DFT results

Compound	Symmetry	Method	Mean atomic volume [Å^3/atom]
HfTiGeSi3	C2	r2SCAN meta-GGA	15.5
cubic CoAl2	Fm-3m	r²SCAN+rVV10	14.6